Relaxed structures from a DFT study of interstitial H in amorphous In-W oxide (In:W = 5:1)

They can include metastable forms and reference structures, such as a clean host or a free molecule. Learned potentials proposed many of the starting structures, and made any amorphous part.

A periodic cell (HIn50O105W10, charge -1), relaxed in HSE06:
166
Lattice="13.1715 0 0 0 13.1715 0 0 0 13.1715" pbc="T T T"
W 6.621 10.091 0.046
O 8.261 10.982 0.047
In 8.283 2.851 0.148
In 1.886 10.512 0.21
In 1.656 0.674 0.495
O 9.722 4.273 0.499
In 11.918 9.267 0.459
O 2.458 2.946 0.557
O 6.568 0.444 0.75
O 3.394 12.466 0.701
In 0.446 6.027 0.808
O 12.856 1.598 0.862
In 6.255 7.124 1.073
O 4.059 7.062 1.157
O 12.385 4.304 1.252
O 5.626 10.838 1.287
In 8.583 12.701 1.269
O 4.606 1.943 1.496
O 7.453 8.8 1.48
O 6.988 3.171 1.727
O 12.916 7.813 1.666
O 13.054 10.601 1.693
O 10.088 6.754 1.754
O 2.578 10.081 2.104
O 10.394 13.043 2.28
W 6.164 1.422 2.356
W 12.548 2.396 2.414
O 1.902 0.866 2.53
In 10.317 4.832 2.486
O 1.847 5.869 2.473
O 10.573 9.656 2.521
In 2.906 2.683 2.639
In 3.934 11.636 2.563
O 5.743 5.962 2.668
W 3.669 6.147 2.739
O 7.952 1.078 2.82
O 10.832 2.802 2.787
In 11.604 11.553 2.847
O 7.962 11.484 2.867
O 0.789 3.353 3.16
In 11.374 7.755 3.176
In 8.571 9.518 3.185
O 5.465 13.098 3.232
In 0.962 9.762 3.324
O 3.831 4.401 3.352
O 12.566 1.073 3.607
In 6.671 4.391 3.557
O 11.736 5.774 3.765
O 5.791 2.472 3.912
O 8.604 5.046 3.862
In 9.633 0.661 4.042
O 3.729 7.193 4.059
In 0.474 5.176 4.181
O 4.804 10.419 4.188
O 0.153 11.593 4.24
O 9.413 7.622 4.257
In 1.343 0.221 4.458
In 6.625 11.73 4.478
O 2.984 12.083 4.457
O 3.222 2.081 4.629
O 12.579 8.952 4.631
O 1.1 7.069 4.705
O 10.636 11.943 4.844
O 2.202 9.535 5.132
O 7.918 10.105 5.158
O 8.028 0.015 5.485
O 5.589 4.292 5.542
W 9.088 6.253 5.455
O 10.179 1.824 5.649
W 4.526 2.857 5.615
W 3.589 10.568 5.614
In 12.108 10.776 5.824
O 10.155 4.928 5.992
O 7.398 6.049 6.036
O 0.72 1.316 6.101
O 0.298 4.354 6.073
W 0.562 7.917 6.189
In 9.058 11.527 6.261
O 5.43 11.591 6.286
O 5.354 1.562 6.441
In 11.864 1.014 6.613
O 12.414 6.945 6.789
O 4.262 9.25 6.786
O 9.542 7.296 6.86
O 3.37 3.372 6.969
O 0.252 9.612 6.983
O 2.868 11.616 7.003
In 8.59 1.446 7.078
In 11.829 4.842 7.22
O 10.509 10.331 7.24
O 1.873 7.489 7.283
O 12.639 12.264 7.328
In 1.215 2.962 7.367
O 10.04 0.037 7.657
In 5.031 13.041 7.682
In 5.97 9.915 7.776
O 12.183 2.691 7.932
In 6.571 6.139 7.912
In 9.079 8.934 7.966
O 7.917 10.77 7.997
O 4.545 6.189 8.114
In 1.119 11.096 8.189
O 6.965 0.599 8.28
O 7.128 8.174 8.296
O 8.415 2.996 8.488
In 3.371 7.88 8.648
In 11.07 11.834 8.811
O 3.776 0.995 8.93
In 3.731 4.427 8.866
O 1.669 4.506 8.865
O 11.019 5.315 9.003
O 5.462 11.523 9.121
O 1.272 1.726 9.228
O 2.235 9.708 9.346
H 11.079 9.278 9.506
O 5.562 3.775 9.566
O 4.953 8.935 9.564
In 7.451 12.101 9.634
O 7.557 5.889 9.731
O 10.232 8.834 9.72
O 12.509 10.55 9.658
In 6.878 2.195 9.755
O 1.383 12.395 9.817
In 9.326 4.336 9.864
In 12.388 2.159 9.952
W 2.475 0.602 10.119
O 2.238 7.085 10.32
In 0.63 8.584 10.343
O 9.456 11.753 10.297
O 11.708 0.172 10.431
In 11.503 6.914 10.447
In 6.547 7.88 10.534
In 4.008 10.516 10.544
O 7.653 0.598 10.854
O 10.479 2.692 10.863
In 1.242 5.115 10.905
O 3.174 3.877 11.027
O 3.639 12.508 11.012
O 5.03 6.548 11.076
In 9.748 0.655 11.216
O 13.146 3.448 11.316
In 6.314 4.959 11.311
O 7.726 3.438 11.38
O 10.1 5.606 11.369
O 7.679 9.314 11.403
In 12.673 11.612 11.465
In 9.592 10.021 11.616
O 2.309 1.447 11.723
O 4.91 1.785 11.887
O 5.845 11.204 11.886
O 12.68 5.961 12.038
O 3.169 9.43 12.134
In 3.433 7.339 12.192
O 0.356 9.565 12.201
In 11.5 4.134 12.42
O 10.496 8.258 12.415
W 3.802 3.079 12.49
O 11.084 11.02 12.64
O 2.104 5.833 12.736
O 5.698 8.582 12.748
O 0.949 12.241 12.692
In 4.998 12.978 12.653
O 7.366 6.222 12.777
O 4.967 4.299 12.98
In 9.376 6.575 13.051
O 9.278 1.056 13.162

A periodic cell (HIn50O105W10, charge -1), relaxed in r2SCAN:
166
Lattice="13.1715 0 0 0 13.1715 0 0 0 13.1715" pbc="T T T"
In 8.286 2.778 0.01
O 8.18 10.941 0.009
W 6.552 9.995 0.054
In 1.863 10.608 0.19
O 9.723 4.228 0.411
In 1.635 0.787 0.457
O 2.416 3.074 0.512
In 11.85 9.339 0.548
O 3.346 12.623 0.725
O 6.468 0.524 0.772
O 12.784 1.726 0.778
In 0.498 6.073 0.944
O 4.134 6.792 1.207
In 6.269 7 1.15
O 5.64 10.896 1.283
In 8.453 12.704 1.259
O 12.368 4.349 1.413
O 6.885 3.103 1.466
O 7.428 8.733 1.49
O 13.089 10.717 1.631
O 10.254 6.707 1.693
O 4.428 2.113 1.921
O 13.072 7.923 1.862
O 2.641 10.118 2.023
O 10.308 13.016 2.23
O 2.114 5.359 2.313
W 6.128 1.644 2.385
In 10.342 4.749 2.386
O 1.529 1.255 2.486
W 12.556 2.284 2.469
O 10.614 9.704 2.461
In 4.019 11.702 2.507
In 2.669 3.079 2.699
O 10.83 2.722 2.842
O 7.958 11.443 2.83
O 7.923 1.165 2.875
O 5.779 5.951 2.918
W 3.752 6.06 2.882
In 11.659 11.665 2.857
In 11.364 7.806 3.182
In 8.577 9.491 3.19
In 0.984 9.668 3.198
O 5.492 13.163 3.229
O 12.416 0.849 3.548
O 0.53 3.39 3.487
O 8.725 4.981 3.767
O 3.462 7.394 3.887
In 9.633 0.71 3.994
O 3.902 4.477 3.964
O 5.928 2.691 4.056
O 11.28 5.859 4.087
O 4.814 10.39 4.104
In 6.731 4.644 4.197
O 9.472 7.708 4.238
O 0.228 11.529 4.209
In 1.358 0.219 4.383
In 6.654 11.815 4.421
O 3.012 12.122 4.359
O 3.087 2.146 4.577
O 12.634 8.882 4.614
In 13.062 4.997 4.662
O 0.925 6.775 4.665
O 10.707 11.93 4.868
O 2.23 9.528 5.026
O 7.877 10.096 5.144
W 9.445 6.12 5.319
W 3.617 10.566 5.503
O 8.07 13.134 5.456
W 4.401 2.939 5.58
O 10.194 1.772 5.674
O 7.612 5.922 5.777
In 12.173 10.671 5.777
O 0.635 1.233 6.027
O 10.244 4.676 6.041
O 5.619 4.285 6.075
W 0.563 7.808 6.159
In 9.101 11.438 6.238
O 5.478 11.534 6.209
O 5.047 1.481 6.298
O 0.023 4.341 6.544
In 11.791 0.815 6.633
O 4.265 9.225 6.701
O 12.395 6.952 6.824
O 9.676 7.092 6.823
O 0.38 9.535 6.939
O 2.943 11.693 6.911
In 8.588 1.36 7.041
O 3.218 3.406 6.973
O 1.928 7.305 7.21
O 10.569 10.17 7.187
In 1.119 2.792 7.338
O 12.633 12.14 7.317
In 6.622 5.903 7.623
In 6.072 9.87 7.6
In 4.904 12.978 7.575
O 9.984 13.018 7.686
In 11.452 4.543 7.782
O 12.129 2.374 8.047
O 4.621 6.185 8.047
O 7.181 8.022 8.022
In 9.202 8.752 7.974
O 7.992 10.659 7.995
O 6.874 0.588 8.141
H 1.447 5.553 8.141
In 1.187 11.117 8.1
O 8.349 2.935 8.403
In 3.509 7.948 8.451
In 3.731 4.49 8.84
O 1.613 4.823 8.766
In 11.102 11.57 8.811
O 3.855 1.081 8.907
O 5.482 11.529 9.021
O 2.468 9.84 9.171
O 1.398 1.97 9.258
O 5.114 8.957 9.431
O 7.555 5.774 9.545
In 7.486 12.125 9.458
O 5.465 3.716 9.638
O 1.446 12.557 9.626
In 6.796 2.151 9.653
O 12.772 10.543 9.677
In 9.325 4.243 9.798
O 13.084 7.229 9.886
O 9.995 8.696 9.858
W 2.552 0.677 10.098
In 12.474 2.106 10.082
O 2.568 7.219 10.238
In 6.705 7.786 10.197
O 9.456 11.71 10.258
O 11.741 0.117 10.442
In 1.124 8.843 10.489
In 4.163 10.553 10.452
O 7.622 0.57 10.765
In 1.031 5.608 10.834
In 11.288 7.291 10.793
O 10.517 2.641 10.927
O 2.973 4.05 10.884
O 5.198 6.6 11.038
O 3.662 12.581 11.001
O 13.103 3.767 11.139
In 9.754 0.583 11.163
O 10.072 5.627 11.217
O 7.752 3.408 11.256
In 6.341 4.938 11.276
O 7.548 9.113 11.536
In 12.616 11.6 11.499
In 9.463 9.98 11.567
O 2.203 1.551 11.69
O 4.76 1.865 11.917
O 2.995 9.499 11.924
O 5.75 11.134 11.887
In 3.629 7.403 12.177
W 3.635 3.224 12.335
O 0.28 9.566 12.266
O 12.445 6.129 12.378
In 11.544 4.183 12.451
O 10.428 8.271 12.517
O 10.991 10.995 12.604
O 0.975 12.331 12.589
In 5.007 13.007 12.647
O 1.991 6.188 12.653
O 4.841 4.399 12.864
O 7.373 6.024 12.905
O 5.456 8.539 12.952
O 9.235 0.969 13.106
In 9.361 6.476 13.057

A periodic cell (HIn50O105W10, charge -1), relaxed in HSE06:
166
Lattice="13.1715 0 0 0 13.1715 0 0 0 13.1715" pbc="T T T"
O 8.159 10.943 0.017
W 6.539 10.007 0.069
In 1.862 10.607 0.184
O 9.738 4.226 0.411
In 1.625 0.794 0.461
O 2.465 3.043 0.497
In 11.853 9.322 0.536
O 3.333 12.638 0.749
O 6.438 0.49 0.798
O 12.796 1.749 0.789
In 0.493 6.075 0.928
In 6.288 7.008 1.145
O 4.168 6.765 1.171
O 5.618 10.872 1.297
In 8.433 12.707 1.267
O 6.897 3.043 1.435
O 12.375 4.363 1.394
O 7.415 8.745 1.5
O 13.048 10.694 1.645
O 10.225 6.697 1.697
O 13.038 7.902 1.839
O 4.445 2.122 1.97
O 2.607 10.153 2.026
O 2.142 5.352 2.263
O 10.284 13.006 2.25
W 6.132 1.63 2.385
In 10.338 4.756 2.388
O 1.53 1.28 2.49
W 12.562 2.305 2.472
O 10.59 9.683 2.463
In 4.007 11.714 2.525
In 2.671 3.089 2.693
O 10.851 2.752 2.835
W 3.764 6.052 2.846
O 7.948 11.45 2.833
In 11.616 11.633 2.85
O 7.907 1.164 2.913
O 5.789 5.952 2.903
In 11.355 7.8 3.169
In 8.564 9.499 3.184
In 0.972 9.708 3.207
O 5.492 13.161 3.241
O 12.421 0.873 3.531
O 0.517 3.421 3.485
O 8.719 4.991 3.785
O 3.46 7.388 3.826
O 3.908 4.493 3.933
In 9.606 0.667 4.014
O 5.935 2.707 4.064
O 11.28 5.864 4.086
O 4.803 10.424 4.12
In 6.721 4.662 4.207
O 9.475 7.696 4.24
O 0.193 11.538 4.201
In 1.333 0.215 4.37
In 6.645 11.811 4.425
O 2.985 12.127 4.362
O 3.092 2.182 4.577
O 12.652 8.873 4.6
In 13.036 4.992 4.698
O 0.928 6.745 4.692
O 10.685 11.873 4.853
O 2.243 9.534 5.018
O 7.868 10.097 5.122
W 9.443 6.126 5.316
W 3.606 10.572 5.516
O 8.075 13.108 5.476
W 4.414 2.942 5.566
O 10.207 1.723 5.675
O 7.614 5.912 5.793
In 12.164 10.661 5.773
O 0.63 1.223 6.022
O 10.256 4.699 6.034
O 5.591 4.304 6.061
W 0.57 7.812 6.151
In 9.096 11.408 6.23
O 5.466 11.546 6.222
O 5.04 1.498 6.302
O 0.008 4.314 6.567
In 11.803 0.803 6.654
O 4.272 9.242 6.702
O 12.415 6.975 6.83
O 9.653 7.101 6.811
O 0.378 9.544 6.917
O 2.919 11.669 6.905
In 8.614 1.34 7.048
O 3.221 3.405 6.965
O 1.933 7.339 7.205
O 10.559 10.159 7.188
In 1.135 2.773 7.328
O 12.621 12.123 7.31
In 6.63 5.966 7.627
In 6.061 9.891 7.621
In 4.944 12.994 7.583
O 9.989 12.996 7.688
In 11.431 4.489 7.783
O 7.179 8.054 8.047
In 9.203 8.746 7.989
O 7.99 10.661 7.983
O 6.888 0.605 8.134
O 12.133 2.349 8.06
H 1.482 5.567 8.145
O 4.633 6.192 8.067
In 1.17 11.101 8.106
O 8.396 2.917 8.403
In 3.507 7.949 8.458
In 3.757 4.474 8.816
O 1.653 4.849 8.774
In 11.094 11.548 8.805
O 3.84 1.04 8.9
O 5.514 11.544 9.037
O 1.401 1.958 9.247
O 2.456 9.848 9.188
O 5.1 8.971 9.43
In 7.526 12.143 9.431
O 7.54 5.794 9.541
In 6.841 2.172 9.639
O 5.472 3.695 9.65
O 1.439 12.559 9.611
O 12.756 10.568 9.686
In 9.35 4.239 9.805
O 13.09 7.249 9.918
O 9.999 8.691 9.861
W 2.543 0.662 10.088
In 12.48 2.115 10.091
O 2.577 7.239 10.242
In 6.688 7.808 10.215
O 9.473 11.698 10.258
O 11.751 0.139 10.483
In 1.141 8.843 10.51
In 4.164 10.559 10.456
O 7.689 0.592 10.711
In 1.034 5.619 10.822
In 11.287 7.29 10.797
O 2.99 4.021 10.868
O 10.533 2.649 10.951
O 3.636 12.567 11
O 13.1 3.787 11.118
O 5.211 6.612 11.059
In 9.776 0.588 11.174
O 7.769 3.429 11.249
O 10.072 5.636 11.211
In 6.352 4.95 11.26
O 7.539 9.139 11.529
In 12.608 11.606 11.509
In 9.457 9.972 11.569
O 2.196 1.53 11.676
O 4.753 1.822 11.905
O 3.005 9.502 11.935
O 5.721 11.14 11.918
In 3.631 7.403 12.177
W 3.652 3.194 12.304
O 0.291 9.578 12.266
O 12.436 6.128 12.373
In 11.561 4.191 12.454
O 10.426 8.261 12.514
O 1.973 6.215 12.633
O 10.994 10.964 12.593
O 0.95 12.325 12.627
In 4.971 12.994 12.667
O 4.862 4.352 12.822
O 7.385 6.032 12.906
O 5.473 8.547 12.951
O 9.201 0.957 13.1
In 9.372 6.463 13.051
In 8.312 2.789 13.163

A periodic cell (In50O105W10), relaxed in r2SCAN:
165
Lattice="13.1715 0 0 0 13.1715 0 0 0 13.1715" pbc="T T T"
In 9.485 6.431 0
W 6.539 10.079 0.094
O 8.178 11.003 0.057
In 8.244 2.768 0.197
In 1.771 10.461 0.263
In 1.675 0.6 0.47
O 9.689 4.248 0.502
O 2.441 3.052 0.58
O 3.394 12.404 0.638
O 6.634 0.508 0.686
In 11.761 9.349 0.671
O 12.867 1.557 0.794
In 0.317 6.169 0.836
In 6.247 7.078 1.041
O 4 6.877 1.051
In 8.633 12.688 1.258
O 4.583 1.851 1.41
O 12.335 4.226 1.402
O 5.62 10.897 1.365
O 7.408 8.781 1.506
O 6.958 3.209 1.746
O 13.074 10.679 1.72
O 10.106 6.671 1.944
O 12.949 7.925 1.969
O 2.564 9.993 2.106
W 6.154 1.403 2.341
O 1.816 5.805 2.342
O 10.409 13.05 2.312
W 12.548 2.315 2.375
O 1.968 0.735 2.506
In 3.884 11.619 2.534
In 2.943 2.592 2.622
In 10.345 4.717 2.577
O 10.606 9.659 2.607
O 5.704 5.924 2.673
W 3.67 6.085 2.708
O 7.949 1.096 2.816
O 10.8 2.672 2.853
O 7.99 11.501 2.867
In 11.694 11.649 2.963
O 0.826 3.21 3.104
In 8.562 9.523 3.178
O 5.476 13.078 3.206
In 0.912 9.543 3.307
In 11.326 7.674 3.371
O 3.717 4.386 3.468
O 12.607 0.943 3.552
In 6.688 4.37 3.59
O 5.676 2.479 3.837
O 3.636 7.248 3.941
O 8.631 4.994 3.95
In 0.606 5.138 3.989
In 9.663 0.741 4.056
O 11.691 5.571 4.098
O 4.822 10.371 4.154
O 9.365 7.618 4.343
O 0.223 11.471 4.312
In 1.368 0.176 4.481
In 6.651 11.737 4.472
O 3.047 12.085 4.458
O 3.166 2.024 4.639
O 1.038 7.052 4.691
O 12.489 8.85 4.765
O 10.732 12.041 4.955
O 2.213 9.538 5.119
O 7.942 10.107 5.158
O 8.076 0.027 5.49
W 8.981 6.264 5.533
W 4.507 2.821 5.597
O 5.686 4.207 5.564
W 3.624 10.541 5.569
O 10.216 1.888 5.71
O 0.494 4.181 5.815
In 12.138 10.678 5.872
O 7.253 6.25 5.957
O 0.707 1.228 6.157
O 9.809 4.803 6.312
W 0.488 7.749 6.272
O 5.495 11.532 6.269
In 9.095 11.501 6.282
O 5.311 1.464 6.356
In 11.785 4.547 6.428
In 11.847 0.905 6.656
O 12.392 6.644 6.832
O 4.3 9.202 6.776
O 9.543 7.25 6.944
O 3.402 3.353 6.97
O 2.957 11.648 6.992
In 8.587 1.414 7.122
O 0.252 9.449 7.073
O 1.888 7.338 7.255
O 10.534 10.272 7.275
In 1.24 2.939 7.351
O 12.659 12.172 7.362
In 4.914 12.978 7.636
O 10.07 0 7.725
O 12.152 2.819 7.835
In 6.037 9.888 7.751
In 6.581 6.074 7.919
O 4.571 6.178 8.021
O 7.968 10.739 8.027
In 9.18 8.883 8.145
In 1.164 11.087 8.148
O 6.891 0.581 8.257
O 7.178 8.118 8.308
In 3.486 7.952 8.464
O 8.304 2.932 8.552
O 1.674 4.569 8.707
O 3.758 1.092 8.874
In 3.713 4.482 8.864
In 11.124 11.685 8.861
O 5.454 11.526 9.1
O 2.405 9.799 9.227
O 1.231 1.845 9.28
O 5.519 3.797 9.591
O 5.029 8.949 9.561
In 7.452 12.112 9.583
O 7.541 5.808 9.74
O 12.726 10.553 9.736
O 1.449 12.479 9.704
In 6.671 2.098 9.794
In 12.39 2.26 9.921
In 9.075 4.183 9.998
O 13.01 7.166 10.008
O 10.063 8.792 9.968
W 2.497 0.663 10.111
O 2.526 7.157 10.175
O 9.468 11.769 10.294
O 11.738 0.206 10.423
In 1.098 5.496 10.533
In 6.612 7.854 10.474
In 1.052 8.795 10.537
In 4.074 10.557 10.531
O 10.468 2.689 10.85
O 7.6 0.558 10.882
In 11.23 7.335 10.917
O 3.055 4.026 11.042
O 3.663 12.596 10.979
O 12.993 3.875 11.099
O 10.071 5.568 11.104
O 5.107 6.556 11.113
In 9.746 0.632 11.182
O 7.641 3.349 11.434
In 6.28 4.926 11.386
O 7.544 9.31 11.516
In 12.565 11.613 11.535
In 9.477 10.058 11.636
O 2.255 1.507 11.759
O 4.861 1.843 11.755
O 5.713 11.183 11.941
O 2.899 9.416 11.952
In 3.468 7.337 12.144
O 0.163 9.464 12.331
W 3.704 3.119 12.428
In 11.456 4.151 12.45
O 1.692 6.227 12.487
O 10.296 8.34 12.643
O 0.989 12.194 12.585
In 5.009 13.061 12.645
O 11.88 6.219 12.72
O 10.969 11.077 12.72
O 7.443 6.169 12.813
O 5.502 8.598 12.878
O 4.906 4.303 12.988
O 9.356 1.05 13.156
